DFT results

| crystal | system | functional | remark | result |
|---|---|---|---|---|
| adsorbed CH$_{3}$CH(CH$_{3}$)NCCH$_{2}$ → adsorbed CH$_{3}$C(CH$_{3}$)NCCH$_{2}$ + adsorbed H on η2-CuAl(001) with Al/Cu termination, lattice axes labelled so that b < c < a | - | rev-vdW-DF2 | this method missed its lab check | E$_{a}$ from the adsorbed reactant 0.94 eV; energy of the activated complex relative to the reactant in the gas phase -1.77 eV |
| hydroxylated monoclinic HfO$_{2}$($\bar{1}$11) with terminal and bridging OH densities of 2.3 and 2.3 nm⁻² respectively | band of the bend of OH bonded to two Hf (the 4th highest in wavenumber of 7 such; one mode per cell) at the reacting site before the step O-H* + O-Hf(OH)3* → (O)2Hf(OH)2* + H2O (earlier: HfCl4 binds at O-H and loses Cl as HCl, then H2O replaces the grafted group's Cl with OH, releasing HCl (three times)), simulation cell of 1.3 nm² | PBEsol | such values missed their lab check in r2SCAN+rVV10 | harmonic vibrational frequency 731 cm^-1 |
| [TiO(C$_{9}$H$_{7}$NO)(H$_{2}$O)$_{4}$]²⁺ in aqueous solution | distorted octahedral, singlet, ligand bound by 1 phenolic O, protonated at ring N; ligand, in any protonation state: 8-hydroxyquinolinate | B3LYP-D4/C-PCM with no outer waters | - | Ti–O(phenolic) bond length 1.853 Å; Ti–oxo bond length 1.635 Å; shortest Ti–OH2 bond length 2.111 Å; length of the longest titanium–water bond 2.503 Å |
| hydroxylated α-Al$_{2}$O$_{3}$(0001) slab bearing 15.3 bridging OH per square nanometer of surface | band of the Al-O stretch of OH bonded to two Al (mixed with the bend of OH bonded to two Al; 2 modes per cell) at the reacting site before the step O-H* + O-Hf(OH)3* → (O)2Hf(OH)2* + H2O (earlier: HfCl4 binds at O-H and loses Cl as HCl, then H2O replaces the grafted group's Cl with OH, releasing HCl (three times)), simulation cell of 1.4 nm² | rev-vdW-DF2 | - | average length of the stretching bonds 1.817 Å |
| amorphous oxide of Ga and Zn in the atomic ratio 1:2 | O atom (bonded to 1 Ga and 3 Zn; 3.55 Å from the defect) at interstitial H (charge +1; as a hydroxyl; nearest metals Ga at 2.4 Å, Zn at 2.5 Å, Zn at 2.6 Å, Zn at 2.8 Å and Ga at 2.9 Å) | HSE06 on r2SCAN geometries | such values missed their lab check; a learned potential made the glass; includes a lasting rearrangement of the glass | ¹⁷O NMR quadrupolar coupling parameter C_Q 2.78 MHz |
| CH3 adsorbed on Si-terminated CoSi2(111) precovered with 2.7 Me-amd per nm² | 1.49 nm² cell, Me-amd: N,N'-dimethylacetamidinate | r2SCAN+rVV10//rev-vdW-DF2 | the same calculation in rev-vdW-DF2 missed its lab check on clean surfaces; the layer has a lower arrangement that the search missed; the clean surface's cell may differ in width | adsorption energy relative to that on the clean surface (positive = destabilized) 0.10 eV |
| CH$_{3}$* → CH$_{2}$* + H* on Si-terminated PtSi(011) (b < a < c) with 15.8 Si nm⁻² preadsorbed | A = 1.58 nm² | r2SCAN+rVV10//rev-vdW-DF2 | the same calculation in rev-vdW-DF2 missed its lab check on clean surfaces' barriers; the barrier may be too high, as the path starts above the reactants' lowest state; the surface itself rearranges; the search may have missed a lower arrangement of the layer | coverage-induced shift of the transition-state energy from its clean-surface value, both relative to the gas phase 0.62 eV |
| CH$_{3}$OH on the (110) surface of molybdenum precovered with 5.3 iodine atoms per nm² | A = 1.12 nm² | r2SCAN+rVV10//rev-vdW-DF2 | the same calculation in rev-vdW-DF2 missed its lab check on clean surfaces; the layer rearranges into a higher form than its reference, and a lower one may exist | adsorption energy E$_{ads}$ (negative = bound) -0.87 eV; adsorption energy relative to that on the clean surface (positive = destabilized) 0.10 eV |
| one additional O atom incorporated in an amorphous W$_{4}$N matrix | one cell, most stable site, distances to neighboring W atoms 1.99, 2.02, 2.08 and 2.11 Å, without ZPE correction | r²SCAN | not checked against measurements; a site's energy may be too low, if the glass itself settled; a most stable site has a host atom moved to another place, and a lower one may have been missed; a learned potential made the glass | absorption energy per atom at the most stable site relative to triplet-state O$_{2}$ gas -2.62 eV |
| amorphous multicomponent oxide with In, Ga and Zn cations in a mole ratio of 5:1:6 | O atom (bonded to 1 In and 3 Zn; 2.85 Å from the defect) at interstitial H (charge -1; as H on metal; nearest metals Zn at 1.6 Å, Zn at 1.7 Å, In at 3.1 Å, In at 3.4 Å and Zn at 3.4 Å) | r²SCAN | not checked against measurements; a learned potential made the glass; usually not the lowest form at this charge; includes a lasting rearrangement of the glass; without the cell's charged background, about 0.2 eV higher per unit of positive charge; with the core hole its sign may differ | initial-state O 1s core-level shift (CLS) from the mean O binding energy in the defect-free film -0.55 eV; initial-state contribution to the O 1s binding energy shift, referenced to the same atom with no defect present -0.45 eV |
| amorphous In-Ga-Zn oxide (In:Ga:Zn = 2:1:3) | 12 Ga atoms, defect-free, quenched sample 3 | r²SCAN | such values missed their lab check; a learned potential made the glass | mean absolute ⁷¹Ga NQCC (C_Q) over all Ga nuclei 13.6 MHz; ⟨abs(C_Q)⟩ of ⁷¹Ga over the 9 sites with 4 Ga–O bonds each 13.8 MHz; ⟨abs(C_Q)⟩ of ⁷¹Ga over the 3 sites with 5 Ga–O bonds each 13.0 MHz |
| amorphous oxide of Ga and Zn in the atomic ratio 2:1 | O atom (bonded to 1 Ga and 3 Zn at 1.83 to 2.04 Å), quenched, defect-free, sample ID 6 | HSE06 on r2SCAN geometries | such values missed their lab check; a learned potential made the glass | ¹⁷O NMR quadrupolar coupling parameter C_Q -2.64 MHz |
| amorphous multicomponent oxide with In, Ga and Zn cations in a mole ratio of 10:1:1 | O atom (bonded to 3 In and 1 Zn; 3.52 Å from the defect) at interstitial H (charge -1; as a hydroxyl; nearest metals In at 2.4 Å, In at 2.5 Å, In at 2.7 Å, In at 2.9 Å and Ga at 3.2 Å) | r²SCAN | not checked against measurements; a learned potential made the glass; it may ionize in a larger cell; metals trap two of the electrons, and in HSE06 such forms are almost never as stable as charge +1; includes a lasting rearrangement of the glass; without the cell's charged background, about 0.2 eV higher per unit of positive charge; with the core hole its sign may differ | initial-state O 1s core-level shift (CLS) from the mean O binding energy in the defect-free film 0.65 eV; initial-state contribution to the O 1s binding energy shift, referenced to the same atom with no defect present 0.22 eV |
| β-Si3N4(0001) with 6.0 OH and 6.0 NH per nm² | F atom (bonded to W; accepting 2 H bonds from O) of intact adsorbed WF6, coverage 0.67 per nm² | r2SCAN ΔSCF on r2SCAN+rVV10 geometries | not checked against measurements; the surface is metastable, as it has a lower form; a bond of the surface opens | F 1s core-level shift (CLS) from the line of F bound to W in gas-phase WF$_{6}$ -3.08 eV; initial-state term of ΔE$_{B}$(F 1s) relative to F attached to W in WF$_{6}$ gas -1.98 eV; final-state contribution to the F 1s core-level shift relative to F bonded to W in gas-phase WF$_{6}$ -1.10 eV |
| atomic C on a single SnS$_{2}$ sheet (1T polytype, isolated adatom) | - | r2SCAN+rVV10 | not checked against measurements; one such structure, met by chance | E$_{ad}$ from the free atom, after surface incorporation or rearrangement -4.352 eV |
| gas-phase ligand exchange between SiHCl$_{2}$CH$_{3}$ and Al(CH$_{3}$)$_{3}$ to form SiHCl(CH$_{3}$)$_{2}$ and Al(CH$_{3}$)$_{2}$Cl | - | transition-state theory with Eckart tunneling on ωB97M-V//ωB97X-D3(BJ) | not checked against measurements | base-10 logarithm of the high-pressure-limit probability of reaction per collision at 100 °C -16.3; base-10 logarithm of the high-pressure-limit probability of reaction per collision at 200 °C -14.2; base-10 logarithm of the high-pressure-limit probability of reaction per collision at 300 °C -12.8; base-10 logarithm of the high-pressure-limit probability of reaction per collision at 400 °C -11.8 |